Calculated properties

1. Zn$_{2}$SnCdTe$_{4}$ in I$\bar{4}$: r2SCAN meta-GGA absorption edge at α = 10 μm⁻¹ 1.623 eV, reflectivity at 589 nm 27.91 %, refractive index n (λ = 589 nm) 2.936, k (589 nm) 0.894, refractive index n (λ = 193 nm) 1.302, k (193 nm) 2.054
2. MnAg$_{2}$F$_{6}$ in C2/m: DFT (PBEsol) largest local spin magnetic moment μ$_{spin}$ 2.554 μ_B